DFT results

Formula & Space group & System & Functional & Remark & Result \\
\hline
PtNiSi$_{2}$ & Pmn2$_{1}$, orthorhombic & - & PW91 & - & density of states within about 0.2 eV of the Fermi level 0.272 states/eV per atom \\
hexagonal diamond Sn & P63/mmc & (0001) surface, 11.4 Å film, hydrogen-capped & LDA & - & density of states within about 0.2 eV of the Fermi level 0.027 states/eV per atom; surface energy relative to the bulk and H2 molecules 0.354 J/m² \\
LaCo$_{2}$Ge$_{2}$ & I4/mmm, tetragonal & - & r2SCAN & - & density of states within about 0.2 eV of the Fermi level 0.730 states/eV per atom \\
TiNbSi$_{2}$ (100) surface & Immm, orthorhombic & 7.1 Å film & PBE & - & density of states within about 0.2 eV of the Fermi level 0.691 states/eV per atom \\
TaW$_{2}$Mo & C2/c, monoclinic & - & WC & doubtful & density of states within about 0.2 eV of the Fermi level 0.400 states/eV per atom \\
nickel (Ni) & - & (110)-oriented film, about 7 Å thick, with Pt for the outermost Ni & WC & - & density of states within about 0.2 eV of the Fermi level 1.768 states/eV per atom; spin polarisation near the Fermi level -49.83 %; largest spin moment on one atom 0.718 μB \\
titanium (Ti) & P6/mmm, hexagonal & (11$\bar{2}$0) surface plane, 11.4 Å film & PBE & - & density of states within about 0.2 eV of the Fermi level 1.488 states/eV per atom \\
gallium bismuthide (GaBi) & P4/nmm, tetragonal & (100) surface plane, 11.7 Å film & MS2 & - & density of states within about 0.2 eV of the Fermi level 0.451 states/eV per atom \\
La$_{2}$CoNi (11$\bar{2}$0) surface & R3m, rhombohedral & 6.0 Å film & PBEsol & doubtful: the cell's symmetry or starting geometry may have kept it from a lower structure & density of states within about 0.2 eV of the Fermi level 1.079 states/eV per atom \\
MoReSe4 & Cm & sheet, 2 layers & LDA & - & density of states within about 0.2 eV of the Fermi level 0.429 states/eV per atom \\
AuCuSn$_{2}$ (010) surface & Imm2, orthorhombic & 5.2 Å film & PBEsol & - & density of states within about 0.2 eV of the Fermi level 0.658 states/eV per atom \\
Pt$_{2}$Si$_{3}$ & P6$_{3}$/mmc, hexagonal & - & LDA & - & density of states within about 0.2 eV of the Fermi level 0.316 states/eV per atom \\
ordered PdSe$_{0.5}$Te$_{0.5}$ (11$\bar{2}$0) surface & P$\bar{6}$m2, hexagonal & 4.1 Å film & LDA & - & density of states within about 0.2 eV of the Fermi level 1.199 states/eV per atom \\
RhTe2 & Pnnm & (100) surface, 8.1 Å film & PBEsol & - & density of states within about 0.2 eV of the Fermi level 0.639 states/eV per atom \\
CoPtGeSi & Pmc21 & - & r²SCAN+rVV10 & - & density of states within about 0.2 eV of the Fermi level 0.201 states/eV per atom \\
titanium aluminide (TiAl) & C2/m, monoclinic & (010) surface plane, 10.2 Å film & PBEsol & - & density of states within about 0.2 eV of the Fermi level 0.749 states/eV per atom \\